DFT results

Compound & Functional & Result \\
\hline
SrTiO₃(100) deposited on PbF₄(001) & r²SCAN+rVV10 & shortest distance across the interface 2.39 Å \\
Mo₂C(101) deposited on hexagonal MoTe₂(0001) & r²SCAN+rVV10 & shortest distance across the interface 2.67 Å; interface dipole Δ -0.208 eV \\